Compound; Symmetry; Case; Functional; Near-Fermi-level density of states (DOS, window half-width ≈ 0.4 eV) [states/eV per atom]
PtAu2Zn; P4/mmm; In substituting for Au, 1 in 16; AM05; 0.214
Hf-Ag-Pd-Cu compound Hf2AgPdCu2; I4/mmm; -; WC; 0.396